First-principles data

clean TiN(100), reaction MoO2Cl2 → MoO2Cl* + Cl* at a full inhibitor layer of methanesulfonic acid (bound by MeSO3H → CH3SO3* + ½ H2; 5.6 per nm²), lateral cell area: 1.78 nm² | rev-vdW-DF2//r2SCAN+rVV10 (remark: not checked against measurements; from a constrained structure, not a true saddle; its electronic state is in doubt) | E_TS relative to the separated reactants 4.69 eV | activation barrier from the adsorbed state 5.04 eV | shift of the transition-state energy by the inhibitor, inhibited less uninhibited surface, each at its best site 7.94 eV
amorphous RuO2 film on Ru(0001) bearing 3.8 OH/nm² (model of the native oxide on Ru), reaction [C4H9S]* + Hf(NMe2)4 → NMe2* + [C4H9S]Hf(NMe2)3 (Hf(NMe2)4 = tetrakis(dimethylamido)hafnium) at a full inhibitor layer of butanethiol (bound by BuSH + OH* → C4H9S* + H2O; 3.8 per nm²), 1.57 nm² periodic slab, gas held at 10 Pa | transition-state theory on optB88-vdW//r2SCAN+rVV10 (remark: not checked against measurements; from a constrained structure, not a true saddle; its electronic state is in doubt; one patch of a glass that a learned potential made; the separated products may be too high; with estimated vibrations) | log10 of the net turnover frequency in s⁻¹ at 150 °C, neglecting competing reactions -11.2 | log10 of the net turnover frequency in s⁻¹ at 250 °C, neglecting competing reactions -10.0 | log10 of the net turnover frequency in s⁻¹ at 350 °C, neglecting competing reactions -9.3
amorphous MoO3 with 4.1 OH per nm² (a model of molybdenum's native oxide), tetrakis(dimethylamido)hafnium adsorbed on a full inhibitor layer of butylphosphonic acid (bound by BuPO3H2 + OH* → PC4H10O3* + H2O; 3.4 per nm²), 1.46 nm² cell | transition-state theory on rev-vdW-DF2//r2SCAN+rVV10 (remark: not checked against measurements; its electronic state is in doubt; one patch of a glass that a learned potential made; with estimated vibrations) | Arrhenius E_des for intact molecular desorption at 250 °C 0.85 eV | log10(k_des/s⁻¹) for molecular desorption at 150 °C 10.2 | log10(k_des/s⁻¹) for molecular desorption at 250 °C 12.2
amorphous Al2O3 with 7.2 OH per nm², bis(acetylacetonato)dioxomolybdenum adsorbed on a full inhibitor layer of (dimethylamino)trimethylsilane (bound by SiMe3(NMe2) + H* → SiC3H9* + C2H7N; 2.7 per nm²), 1.11 nm² cell | optB88-vdW//r2SCAN+rVV10 (remark: not checked against measurements; one patch of a glass that a learned potential made; the slab has a lower form) | molecular E_ads, negative for exothermic adsorption -1.17 eV
amorphous HfO2 with 6.7 OH per nm², tetrakis(ethylmethylamido)hafnium adsorbed on a full inhibitor layer of ethanol (bound by EtOH + OH* → C2H5O* + H2O; 5.9 per nm²), 1.19 nm² cell | transition-state theory on ωB97M-V//r2SCAN+rVV10 (remark: not checked against measurements; crowded by its periodic images; one patch of a glass that a learned potential made; with estimated vibrations) | Arrhenius E_des for intact molecular desorption at 250 °C 0.97 eV | log10(k_des/s⁻¹) for molecular desorption at 150 °C 8.9 | log10(k_des/s⁻¹) for molecular desorption at 250 °C 11.1 | log10(k_des/s⁻¹) for molecular desorption at 350 °C 12.6
dehydrated surface of amorphous SiO2 bearing strained, exposed Si centers and 1.4 free OH groups per square nanometer, reaction Ru(EtCp)2 → RuC14H17* + H* (Ru(EtCp)2 = bis(ethylcyclopentadienyl)ruthenium) at a full inhibitor layer of aniline (bound by aniline → C6H6N* + H*; 1.4 per nm²), less one molecule per cell,, lateral cell area: 1.45 nm² | rev-vdW-DF2//r2SCAN+rVV10 (remark: not checked against measurements; an unconfirmed saddle; crowded by its periodic images; one patch of a glass that a learned potential made; the slab has a lower form) | activation barrier from the adsorbed state 0.62 eV
bare (110) face of tungsten, reaction HfCl4 → HfCl3* + Cl* at a full inhibitor layer of 1-octanethiol (bound by OctSH → C8H17S* + ½ H2; 6.1 per nm²), lateral cell area: 1.48 nm² | optB88-vdW//r2SCAN+rVV10 (remark: not checked against measurements) | adsorbed-product state energy with respect to the isolated reactants 3.06 eV
a-InGaZnO4 slab with 6.9 surface OH per nm², reaction MoF6 → MoF5* + F* (with one of the surface's O pulled off it and onto the Mo), 1.16 nm² periodic slab, gas held at 10 Pa | transition-state theory on optB88-vdW//r2SCAN+rVV10 (remark: r2SCAN+rVV10 missed its lab check on sticking probabilities; a lower, reacted state exists; an approximate top, which may be no true saddle; includes a rearrangement of the surface; one patch of a glass that a learned potential made; other bonds change too; the saddle covers only part of the step; the saddle may be that of another motion; the slab has a lower form; with estimated vibrations) | Arrhenius activation energy at 250 °C, relative to the adsorbed state 0.06 eV | log k (base 10, k in s⁻¹) for the surface reaction from the adsorbed state at 250 °C 12.8 | log₁₀ of the forward reaction rate per surface site (s⁻¹) at 250 °C, back reaction ignored 4.2
bare (0001) face of ruthenium, reaction Ru(EtCp)2 → C14H17Ru* + H* (by C-H scission; Ru(EtCp)2 = bis(ethylcyclopentadienyl)ruthenium) at a full inhibitor layer of pinacolborane (bound by HBpin → BC6H12O2* + ½ H2; 2.5 per nm²), 1.57 nm² periodic slab, gas held at 10 Pa | transition-state theory on rev-vdW-DF2//r2SCAN+rVV10 (remark: not checked against measurements; with estimated vibrations) | Arrhenius activation energy at 250 °C, relative to the adsorbed state 1.69 eV | log k (base 10, k in s⁻¹) for the surface reaction from the adsorbed state at 250 °C -3.4 | log10(k_rev/s⁻¹) at 250 °C 7.3 | base-10 logarithm of the reactive sticking coefficient, 250 °C -17.4
bare (110) face of molybdenum, reaction MoCl5 → MoCl4* + Cl* at a full inhibitor layer of CF3C2H4SH (bound by CF3C2H4SH → C3H4SF3* + ½ H2; 5.9 per nm²), lateral cell area: 1.54 nm² | rev-vdW-DF2//r2SCAN+rVV10 (remark: not checked against measurements; the top may be a constrained point on the way into the layer) | E_TS relative to the separated reactants 5.38 eV
bare NiSi(010) surface, indexed in Pnma with b as the shortest axis, reaction Hf(NMe2)4 → C8H23HfN4* + H* (by C-H scission; Hf(NMe2)4 = tetrakis(dimethylamido)hafnium) at a full inhibitor layer of aniline (bound by aniline → C6H6N* + H*; 2.7 per nm²), 1.13 nm² periodic slab, gas held at 10 Pa | transition-state theory on rev-vdW-DF2//r2SCAN+rVV10 (remark: not checked against measurements; the slab has a lower form; with estimated vibrations) | log k (base 10, k in s⁻¹) for the surface reaction from the adsorbed state at 250 °C -7.0
bare Cu(111), reaction MoO2(acac)2 → MoO(acac)2* + O* (MoO2(acac)2 = bis(acetylacetonato)dioxomolybdenum), 1.48 nm² cell | optB88-vdW//r2SCAN+rVV10 (remark: r2SCAN+rVV10 missed its lab check on barriers; the path was followed in a higher electronic state) | activation barrier from the adsorbed state 1.58 eV | E_TS relative to the separated reactants -0.03 eV